Computed values

crystal	space group	case	theory	result
monoclinic Sr2ZrSnO6	No. 14	-	r2SCAN meta-GGA	εs 21.2
tetragonal TaPd	No. 129	at 300 kelvin	r2SCAN meta-GGA	percentage ratio of third-order to harmonic forces under classical thermal sampling 12; percent of heat-carrying phonon scattering due to four-phonon processes 9; tunnelling contribution as a percentage of thermal conductivity 1
hexagonal trivanadium tetrasulfide	No. 176	at 600 kelvin	r2SCAN meta-GGA	median free path of the heat carriers 18 nm; median vg (heat carriers) 3.0 km/s; median relaxation time of heat-carrying phonons 6.2 ps
cubic Y3Co4Ge13	No. 223	-	r2SCAN meta-GGA	bulk modulus (K) 114 GPa